{"compound": "ferroelectric LN", "space_group": "#161", "system": "N_i", "method": "DD-RSH-CAM", "remark": "this charge state isn't settled", "nearest-neighbour N–O distance, charge state +5 [angstrom]": 1.22, "nearest-neighbour N–O distance, charge state +2 [angstrom]": 1.33, "nearest-neighbour N–O distance, charge state 0 [angstrom]": 1.28, "nearest-neighbour N–O distance, charge state -1 [angstrom]": 1.41, "nearest-neighbour N–Nb distance, charge state -3 [angstrom]": 2.06}